Compound  Symmetry  Case  Method  Remark  Result
HgCu<sub>7</sub>  No. 225  -  OFR2  -  DOS near E<sub>F</sub> (about ±0.2 eV) 0.309 states/eV per atom
CoWS<sub>2</sub>Se<sub>2</sub>  No. 164  -  rev-vdW-DF2  -  DOS near E<sub>F</sub> (about ±0.2 eV) 0.722 states/eV per atom
ZrNbO<sub>4</sub>  No. 119  -  SCAN  -  DOS near E<sub>F</sub> (about ±0.2 eV) 0.762 states/eV per atom
YSc<sub>4</sub>Ru<sub>5</sub>  No. 123  -  vdW-DF2  doubtful  DOS near E<sub>F</sub> (about ±0.2 eV) 0.847 states/eV per atom
Fe<sub>4</sub>CoIn<sub>2</sub>  No. 166  [0001] axis strained by +1.5%, remaining dimensions unchanged  PBEsol  -  DOS near E<sub>F</sub> (about ±0.2 eV) 0.666 states/eV per atom; degree of spin polarisation around E<sub>F</sub> -19.57 %; largest on-site spin moment 2.446 Bohr magnetons; strain energy 2.274 meV atom⁻¹; uniaxial stress σ (positive in tension) 3.671 GPa
TaIr<sub>2</sub>  No. 65  -  vdW-DF2  -  DOS near E<sub>F</sub> (about ±0.2 eV) 0.517 states/eV per atom
Zr<sub>2</sub>Pt<sub>2</sub>GaAl  No. 187  +6.75% shear, axes [1-100] and [0001]  PBEsol  -  DOS near E<sub>F</sub> (about ±0.2 eV) 0.540 states/eV per atom; strain energy 9.804 meV atom⁻¹; shear stress σ<sub>s</sub> 2.975 GPa
Ca<sub>2</sub>Ir<sub>4</sub>ZnSn<sub>3</sub>  No. 115  -  PBEsol  -  DOS near E<sub>F</sub> (about ±0.2 eV) 0.433 states/eV per atom; modulus of rigidity (Hill average) 25.83 GPa; Young's modulus (Voigt–Reuss–Hill average) 72.32 GPa; stiffness matrix element C11 140.4 GPa; stiffness matrix element C12 92.02 GPa; stiffness matrix element C13 122.4 GPa
Zr<sub>8</sub>Mo  No. 139  -  HISS  -  DOS near E<sub>F</sub> (about ±0.2 eV) 1.273 states/eV per atom
famatinite Cu<sub>3</sub>SbS<sub>4</sub>  No. 121  [001] axis strained by +1%, remaining dimensions unchanged  PBEsol+D3  -  DOS near E<sub>F</sub> (about ±0.2 eV) 0.219 states/eV per atom
HfTi<sub>5</sub>C<sub>4</sub>  No. 156  -  r2SCAN  -  DOS near E<sub>F</sub> (about ±0.2 eV) 0.294 states/eV per atom
TaAu<sub>5</sub>  No. 123  ε_[100] = -0.75%, uniaxial  OFR2  -  DOS near E<sub>F</sub> (about ±0.2 eV) 0.451 states/eV per atom; strain energy 0.357 meV atom⁻¹; uniaxial stress σ (positive in tension) -0.676 GPa